DFT results

We ran r²SCAN on Ca2RuO4 [P21/c] and found that its square root of the per-axis mean-square displacement (MSD) of Ca at 0 K is 0.051 angstrom, its square root of the per-axis mean-square displacement (MSD) of Ru at 0 K is 0.030 angstrom and its square root of the per-axis mean-square displacement (MSD) of O at 0 K is 0.059 angstrom.